First-principles data

With RPBE//rev-vdW-DF2, we obtain for the reaction Mo(EtCp)* + O* → Mo* + cyclo[C(CH2CH3)(O)CHCHCHCH]* on Mo(110) (remark: a lower path, on which other bonds change too, may exist) an activation barrier from the separately adsorbed reactants of 2.56 eV.